the aqueous cleavage of the Si-N bond of Si(OH)3-NH2 (a cluster model of silicon nitride) by H3PO4, 1 further explicit water, etchant at 1 mol/L, associative path by r2SCAN-D4/SMD//B3LYP-D4 (remark: this method missed its lab check; ωB97M-V's Si-N barriers are far below those from measured etch rates) → free energy of activation ΔG_act (25 °C, max. rise from reactants or any prior minimum) 25.2 kJ mol⁻¹, log10 of the Eyring rate constant per bond (s⁻¹) at 25 °C and 1 M etchant 8.4
aqueous-phase hydrolysis of the Ga-Sb linkage by H3O⁺ in the GaCl2(H2O)-SbH2 cluster representing GaSb, with 3 extra water molecules treated explicitly, 1 mol L⁻¹ etchant, via hydrolysis by ωB97M-V/C-PCM//B3LYP-D4 (remark: this method missed its lab check; the metal has fewer neighbors than in many solids, so may react far more easily than its film; the metal may hold too few waters; ωB97M-V's barriers on metals are below measured ones) → free energy of activation ΔG_act (25 °C, max. rise from reactants or any prior minimum) 102.7 kJ mol⁻¹, log10 of the Eyring rate constant per bond (s⁻¹) at 25 °C and 1 M etchant -5.2
aqueous cleavage of the As-O bond of As(OH)2-OAs(OH)2 (a cluster model of the native oxide of a III-V compound of As) by HF, 3 additional explicit H₂O, etchant at 1 mol L⁻¹, alternative pathway (associative) rather than the lowest found by LC-ωPBE-D3(BJ)/SMD//B3LYP-D4 (remark: this method missed its lab check) → free energy of activation ΔG_act (25 °C, max. rise from reactants or any prior minimum) 77.9 kJ mol⁻¹
reaction SiH2F-SiH3 + HF (Si-Si cleavage, aqueous, Si cluster model), 3 added explicit waters, c(etchant) = 1 mol/L, along the associative path by ωB97M-V/SMD//B3LYP-D4 (remark: this method missed its lab check) → free energy of activation ΔG_act (25 °C, max. rise from reactants or any prior minimum) 83.7 kJ mol⁻¹, log10 of the Eyring rate constant per bond (s⁻¹) at 25 °C and 1 M etchant -1.9, dilute-limit log k at 25 °C (k = second-order Eyring rate constant per bond in M⁻¹ s⁻¹) -1.9
splitting of Zn(OH)(H2O)2-OZn(OH)(H2O)2 at the Zn-O linkage by aqueous NH3 etchant (cluster model for IGZO, ITO and other In, Ga, Zn or Sn oxides), microsolvated by 3 extra waters, 1 mol/L etchant, metal binds the entering ligand first by ωB97M-V/C-PCM//B3LYP-D4 (remark: this method missed its lab check; the metal has fewer neighbors than in many solids, so may react far more easily than its film; the metal may hold too few waters; ωB97M-V's barriers on metals are below measured ones; forms with a further bridge, which can be much lower, were left out) → free energy of activation ΔG_act (25 °C, max. rise from reactants or any prior minimum) 42.2 kJ mol⁻¹, log10 of the Eyring rate constant per bond (s⁻¹) at 25 °C and 1 M etchant 5.4
aqueous cleavage of the Hf-O bond of Hf(OH)3-OAl(OH)2(H2O) (a cluster model of doped or mixed HfO2) by H3PO4, microsolvated by 3 extra waters, 1 mol/L etchant, metal binds the entering ligand first by r2SCAN-D4/SMD//B3LYP-D4 (remark: this method missed its lab check; the metal has fewer neighbors than in many solids, so may react far more easily than its film; the metal may hold too few waters; ωB97M-V's barriers on metals are below measured ones; forms with a further bridge, which can be much lower, were left out) → free energy of activation ΔG_act (25 °C, max. rise from reactants or any prior minimum) 53.3 kJ mol⁻¹, log10 of the Eyring rate constant per bond (s⁻¹) at 25 °C and 1 M etchant 3.5
water attack on SiH3–OSiH3 (molecular model of hydridosilsesquioxane) in the aqueous phase with cleavage of the Si–O bond, associative mechanism, in pure water, 3 extra water molecules treated explicitly by LC-ωPBE-D3(BJ)/SMD//B3LYP-D4 (remark: this method missed its lab check) → free energy of activation ΔG_act (25 °C, max. rise from reactants or any prior minimum) 84.4 kJ mol⁻¹, decadic logarithm of the Eyring–Polanyi rate per bond in s⁻¹ at 25 °C in neat water -2.0
Si–Si bond breaking by F⁻ attack on Si(OH)2F-SiH3 in water (cluster model for Si), 3 additional explicit H₂O, etchant at 1 mol L⁻¹, alternative pathway (associative) rather than the lowest found by ωB97M-V/C-PCM//B3LYP-D4 (remark: this method missed its lab check) → free energy of activation ΔG_act (25 °C, max. rise from reactants or any prior minimum) 46.6 kJ mol⁻¹
the aqueous oxidation of the Si-H bond of Si(SiH3)3-H (a cluster model of silicon) by H2O2 with F⁻, 3 further explicit waters, etchant at 1 mol/L, its parts already together, a second alternative to the lowest path found, one-step oxidation by r2SCAN-D4/SMD//B3LYP-D4 (remark: this method missed its lab check) → free energy of activation ΔG_act (25 °C, max. rise from reactants or any prior minimum) 88.3 kJ mol⁻¹
the aqueous cleavage of the Si-N bond of Si(NHSiH3)2F-NHSiH3 (a cluster model of silicon nitride) by water (helped by NH4⁺), 3 further explicit waters, etchant at 1 mol/L, an alternative to the lowest path found, associative path by ωB97M-V/C-PCM//B3LYP-D4 (remark: this method missed its lab check; ωB97M-V's Si-N barriers are far below those from measured etch rates) → free energy of activation ΔG_act (25 °C, max. rise from reactants or any prior minimum) 82.9 kJ mol⁻¹
Si–Ge bond-breaking reaction in the etching of SiGe by aqueous HF2⁻ with NH4⁺, modeled by the SiH2(GeH3)-GeH3 cluster, microsolvated by 3 additional H2O, c(preassociated etchant) = 1 mol/L, associative path by r2SCAN-D4/SMD//B3LYP-D4 (remark: this method missed its lab check; rough, as its top isn't a saddle; ωB97M-V's barriers for Ge and SiGe are far above those from measured etch rates) → free energy of activation ΔG_act (25 °C, max. rise from reactants or any prior minimum) 86.7 kJ mol⁻¹, per-bond log10 TST rate (rate in s⁻¹) for 1 M preassociated etchant at T = 25 °C -2.4
the aqueous cleavage of the Si-O bond of Si(OPO(OH)2)(OSiH3)2-OSiH3 (a cluster model of SiO2) by water (helped by H3PO4), 3 further explicit waters, etchant at 1 mol/L, associative path by ωB97M-V/C-PCM//B3LYP-D4 (remark: this method missed its lab check) → free energy of activation ΔG_act (25 °C, max. rise from reactants or any prior minimum) 39.9 kJ mol⁻¹, log10 of the Eyring rate constant per bond (s⁻¹) at 25 °C and 1 M etchant 5.8
cleavage of the Si–O bond by H2SO4 in water for the Si(OSiH3)(OH)2-OSiH3 cluster model of SiO2, microsolvated by 3 additional H2O, c(preassociated etchant) = 1 mol/L, associative path by LC-ωPBE-D3(BJ)/SMD//B3LYP-D4 (remark: this method missed its lab check) → free energy of activation ΔG_act (25 °C, max. rise from reactants or any prior minimum) 72.1 kJ mol⁻¹, per-bond log10 TST rate (rate in s⁻¹) for 1 M preassociated etchant at T = 25 °C 0.2
cleavage of the Si–O bond by HF in water for the Si(OSiH3)2F-OSiH3 cluster model of SiO2, 3 added explicit waters, c(etchant) = 1 mol/L, along the associative path by ωB97M-V/C-PCM//B3LYP-D4 (remark: this method missed its lab check) → free energy of activation ΔG_act (25 °C, max. rise from reactants or any prior minimum) 52.9 kJ mol⁻¹, log10 of the Eyring rate constant per bond (s⁻¹) at 25 °C and 1 M etchant 3.5
reaction Si(OH)3-SiH2OH + HF (Si-Si cleavage, aqueous, Si cluster model), 3 added explicit waters, c(etchant) = 1 mol/L, along the associative path by DLPNO-CCSD(T)/CBS//B3LYP-D4 plus ωB97M-V/SMD solvation (remark: this method missed its lab check) → free energy of activation ΔG_act (25 °C, max. rise from reactants or any prior minimum) 91.6 kJ mol⁻¹, log10 of the Eyring rate constant per bond (s⁻¹) at 25 °C and 1 M etchant -3.2
aqueous oxidation of the Si-H bond of Si(SiH3)3-H (a cluster model of silicon) by peracetic acid with HF, concerted oxidation pathway, 3 extra explicit waters, 1 mol L⁻¹ pre-associated etchant by ωB97M-V/C-PCM//B3LYP-D4 (remark: this method missed its lab check; B3LYP-D4 and ωB97M-V disagree, so the saddle may be misplaced; probably too high, as this functional overestimates saddles with a long O-O bond) → free energy of activation ΔG_act (25 °C, max. rise from reactants or any prior minimum) 147.6 kJ mol⁻¹, per-bond log10 TST rate (rate in s⁻¹) for 1 M preassociated etchant at T = 25 °C -13.1
the aqueous cleavage of the Si-N bond of SiF3-N(SiH3)2 (a cluster model of silicon nitride) by water (helped by ethylenediamine), 3 further explicit waters, etchant at 1 mol/L, an alternative to the lowest path found, associative path by ωB97M-V/C-PCM//B3LYP-D4 (remark: this method missed its lab check; ωB97M-V's Si-N barriers are far below those from measured etch rates) → free energy of activation ΔG_act (25 °C, max. rise from reactants or any prior minimum) 48.1 kJ mol⁻¹
aqueous cleavage of the Si-N bond of Si(OH)2-NH in the ring Si(OH)2NH(SiH2NH)3 (a cluster model of silicon nitride) by F⁻, 3 additional explicit H₂O, etchant at 1 mol L⁻¹, alternative pathway (associative) rather than the lowest found by r2SCAN-D4/SMD//B3LYP-D4 (remark: this method missed its lab check; ωB97M-V's Si-N barriers are far below those from measured etch rates) → free energy of activation ΔG_act (25 °C, max. rise from reactants or any prior minimum) 64.0 kJ mol⁻¹
water attack on cluster-modeled SiCN (Si(OH)3-N(CH3)2) with Si-N bond rupture in aqueous solution, alternative associative route rather than the lowest found, in neat water with 3 additional explicit waters by r2SCAN-D4/SMD//B3LYP-D4 (remark: this method missed its lab check; ωB97M-V's Si-N barriers are far below those from measured etch rates) → free energy of activation ΔG_act (25 °C, max. rise from reactants or any prior minimum) 44.5 kJ mol⁻¹
aqueous-phase acid hydrolysis by H3O⁺ of the Si–O linkage in gallium silicate modeled as the cluster Si(OH)3-OGa(OH)2(H2O), 3 added explicit waters, c(etchant) = 1 mol/L, along the associative path by ωB97M-V/SMD//B3LYP-D4 (remark: this method missed its lab check; the metal has fewer neighbors than in many solids, so may react far more easily than its film; the metal may hold too few waters; forms with a further bridge, which can be much lower, were left out) → free energy of activation ΔG_act (25 °C, max. rise from reactants or any prior minimum) 62.0 kJ mol⁻¹, log10 of the Eyring rate constant per bond (s⁻¹) at 25 °C and 1 M etchant 1.9
the aqueous cleavage of the Si-O bond of Si(OH)3-OSi(OH)3 (a cluster model of SiO2) by HF with acetic acid, 3 further explicit waters, etchant at 1 mol/L, its parts already together, an alternative to the lowest path found, associative path by ωB97M-V/SMD//B3LYP-D4 (remark: this method missed its lab check) → free energy of activation ΔG_act (25 °C, max. rise from reactants or any prior minimum) 48.8 kJ mol⁻¹
Sn–O bond cleavage in Sn(OH)3-OSn(OH)3 (SnO2 cluster model) by HO2⁻ in aqueous solution with the anion's O–O bond left intact, microsolvated by 3 extra waters, 1 mol/L etchant, metal binds the entering ligand first by ωB97M-V/C-PCM//B3LYP-D4 (remark: this method missed its lab check; the metal has fewer neighbors than in many solids, so may react far more easily than its film; the metal may hold too few waters; ωB97M-V's barriers on metals are below measured ones; forms with a further bridge, which can be much lower, were left out) → free energy of activation ΔG_act (25 °C, max. rise from reactants or any prior minimum) 41.8 kJ mol⁻¹, log10 of the Eyring rate constant per bond (s⁻¹) at 25 °C and 1 M etchant 5.5
the aqueous cleavage of the Y-O bond of YF2(H2O)-OY(OH)2(H2O) (a cluster model of Y2O3) by H2O2 (keeping its O-O bond), 3 further explicit waters, etchant at 1 mol/L, an alternative to the lowest path found, a path on which the metal first binds the new group by LC-ωPBE-D3(BJ)/SMD//B3LYP-D4 (remark: this method missed its lab check; the metal has fewer neighbors than in many solids, so may react far more easily than its film; the metal may hold too few waters; ωB97M-V's barriers on metals are below measured ones; forms with a further bridge, which can be much lower, were left out) → free energy of activation ΔG_act (25 °C, max. rise from reactants or any prior minimum) 38.1 kJ mol⁻¹
cleavage by aqueous HF of the Si-O bond of the Si(OH)2-O unit in cyclic Si(OH)2O(SiH2O) (a model cluster for strained SiO2), 3 added explicit waters, c(etchant) = 1 mol/L, along the associative path by ωB97M-V/SMD//B3LYP-D4 (remark: this method missed its lab check) → free energy of activation ΔG_act (25 °C, max. rise from reactants or any prior minimum) 29.8 kJ mol⁻¹, log10 of the Eyring rate constant per bond (s⁻¹) at 25 °C and 1 M etchant 7.6, dilute-limit log k at 25 °C (k = second-order Eyring rate constant per bond in M⁻¹ s⁻¹) 7.6
Si–H bond cleavage in the silicon cluster model SiH(SiH3)2-H by HF2⁻ in aqueous solution, 4 added explicit waters, c(etchant) = 1 mol/L, along the associative path by ωB97M-V/C-PCM//B3LYP-D4 (remark: this method missed its lab check) → free energy of activation ΔG_act (25 °C, max. rise from reactants or any prior minimum) 79.9 kJ mol⁻¹, log10 of the Eyring rate constant per bond (s⁻¹) at 25 °C and 1 M etchant -1.2
aqueous cleavage of the Si-O bond of Si(OH)2(O⁻)-OSiH3 (a cluster model of SiO2 in an alkali) by HF, 3 added explicit waters, c(etchant) = 1 mol/L, along the associative path by LC-ωPBE-D3(BJ)/SMD//B3LYP-D4 (remark: this method missed its lab check) → free energy of activation ΔG_act (25 °C, max. rise from reactants or any prior minimum) 48.4 kJ mol⁻¹, log10 of the Eyring rate constant per bond (s⁻¹) at 25 °C and 1 M etchant 4.3
the aqueous cleavage of the Si-O bond of Si(CH3)(OH)2-OSiH3 (a cluster model of a low-k organosilicate) by NH2O⁻, 3 further explicit waters, etchant at 1 mol/L, associative path by LC-ωPBE-D3(BJ)/SMD//B3LYP-D4 (remark: this method missed its lab check) → free energy of activation ΔG_act (25 °C, max. rise from reactants or any prior minimum) 63.4 kJ mol⁻¹, log10 of the Eyring rate constant per bond (s⁻¹) at 25 °C and 1 M etchant 1.7
reaction of SiH(SiH3)2-SiH3 with H2O2/HF in water (Si-Si bond oxidation, silicon cluster model), 3 further explicit waters, etchant at 1 mol/L, its parts already together, an alternative to the lowest path found, one-step oxidation by PBE0-D3(BJ)/SMD//B3LYP-D4 (remark: this method missed its lab check) → free energy of activation ΔG_act (25 °C, max. rise from reactants or any prior minimum) 116.9 kJ mol⁻¹
aqueous cleavage of the Si-O bond of Si(OH)-O at a corner of the cube Si8O12, whose other corners bear H (a cluster model of SiO2) by water, associative mechanism, in pure water, 3 extra water molecules treated explicitly by PBE0-D3(BJ)/SMD//B3LYP-D4 (remark: this method missed its lab check) → free energy of activation ΔG_act (25 °C, max. rise from reactants or any prior minimum) 97.4 kJ mol⁻¹, decadic logarithm of the Eyring–Polanyi rate per bond in s⁻¹ at 25 °C in neat water -4.3
aqueous-phase scission of the germanium–silicon bond in Ge(SiH3)F2-SiH3 (a molecular model for SiGe) by the F⁻ ion, 3 added explicit waters, c(etchant) = 1 mol/L, along the associative path by r2SCAN-D4/SMD//B3LYP-D4 (remark: this method missed its lab check; B3LYP-D4 and ωB97M-V disagree, so the saddle may be misplaced; ωB97M-V's barriers for Ge and SiGe are far above those from measured etch rates) → free energy of activation ΔG_act (25 °C, max. rise from reactants or any prior minimum) 124.8 kJ mol⁻¹, log10 of the Eyring rate constant per bond (s⁻¹) at 25 °C and 1 M etchant -9.1
reaction of the HF2⁻ anion with SiF3–GeH3 (model compound for SiGe) that cleaves the Si–Ge linkage in water, 3 added explicit waters, c(etchant) = 1 mol/L, along the associative path by r2SCAN-D4/SMD//B3LYP-D4 (remark: this method missed its lab check; ωB97M-V's barriers for Ge and SiGe are far above those from measured etch rates) → free energy of activation ΔG_act (25 °C, max. rise from reactants or any prior minimum) 35.8 kJ mol⁻¹, log10 of the Eyring rate constant per bond (s⁻¹) at 25 °C and 1 M etchant 6.5
aqueous cleavage of the Ge-S bond of Ge(OH)3-SGeH3 (a cluster model of sulfur-passivated germanium) by acid hydrolysis with H3O⁺, 3 added explicit waters, c(etchant) = 1 mol/L, along the associative path by ωB97M-V/SMD//B3LYP-D4 (remark: this method missed its lab check; probably too high, as the hydronium must stay beside the bond) → free energy of activation ΔG_act (25 °C, max. rise from reactants or any prior minimum) 104.0 kJ mol⁻¹, log10 of the Eyring rate constant per bond (s⁻¹) at 25 °C and 1 M etchant -5.4, dilute-limit log k at 25 °C (k = second-order Eyring rate constant per bond in M⁻¹ s⁻¹) -5.4